First-principles data

When Fe5Sn2Si (Cmmm) is calculated with DFT-r2SCAN (remark: not the ground state; doubtful: it relaxed to a cell whose proportions differ from the given one's by over 8%), the magnetic moment per atom is 1.21 Bohr magnetons per atom. We ran DFT-PBEsol on Ag2 Si2 Y1 (I4/mmm, no. 139) and found that its softest optical mode frequency at q = 0 (negative if unstable) is 94.94 cm-1. When Ga3 Pd1 Sn2 Zn3 (P6̄2m, no. 189) is calculated with AM05 (remark: doubtful), the D(E) averaged from about 0.2 eV below to about 0.2 eV above E_F is 0.363 states/eV per atom. When B3 C1 Ni8 (P422, no. 89) is calculated with DFT-r2SCAN, the V/N is 8.5 Å3/atom. When Te3 V1 (Cmcm, no. 63) (at 2 GPa) is calculated with DFT (LDA), the calculated electronic band gap is 0.00 eV. When Ge6 Mn1 Ni4 (I4̄2m, no. 121) is calculated with DFT-r2SCAN, the D(E) averaged from about 0.4 eV below to about 0.4 eV above E_F is 0.438 states/eV per atom, the spin polarisation of the electronic states near the Fermi level is -11.50 %, the Hill shear modulus is 37.38 GPa, the modulus of elasticity (Hill average) is 101.5 GPa, the elastic stiffness coefficient c11 is 163.3 GPa and the elastic stiffness coefficient c12 is 119.2 GPa. We ran BLYP on In6GaBi (P4/mmm) and found that its V/N is 31.5 Å3/atom. When B2 La1 V2 (I4/mmm, no. 139) is calculated with SCAN (remark: doubtful: it includes the strain energy of another functional's geometry), the formation energy is -0.18 eV atom⁻¹. When Co2 Ga1 Hf1 (Pm3̄m, no. 221) is calculated with DFT-PBEsol, the formation energy is -0.42 eV atom⁻¹. When Pt4 Se1 (P4̄2₁c, no. 114) is calculated with DFT-r2SCAN, the V/N is 16.2 Å3/atom. We ran DFT-r2SCAN on ε-Ti₂N (P4₂/mnm, no. 136) (+2.4% biaxial strain in the (100) plane) and found that its D(E) averaged from about 0.2 eV below to about 0.2 eV above E_F is 0.476 states/eV per atom, its elastic strain energy is 15.41 meV per atom and its mean in-plane normal stress in the tension-positive convention is 8.392 GPa. When Se5 Te1 V3 (Cm, no. 8) is calculated with r2SCAN+D3(BJ), the lattice parameter β (conventional cell) is 110.0 °.